Simulation summary

Within r2SCAN+rVV10, HfO$_2$ (polar orthorhombic Pca2₁) doped with Eu on 12.5% of the cation sublattice and charge-balanced by vacancies on 3.12% of O sites (stress-free, one quasi-random Hf28Eu4O62 cell) is found to have an average Born effective charge of Eu of 4.03 e, an average Born effective charge of Hf of 5.14 e and an average Born effective charge of O of -2.58 e.
tetragonal (P42/nmc) HfO2 with Eu on 6.25% of the cation sites and compensating vacancies on 1.56% of the O sites (stress-free, one quasi-random Hf30Eu2O63 cell) was studied in r2SCAN+rVV10 (remark: the tetragonal cell is distorted, and is tetragonal only on average; the cell is held, and may deform if free), where its average Born effective charge of Eu equals 4.05 e, its average Born effective charge of Hf equals 5.23 e and its average Born effective charge of O equals -2.62 e.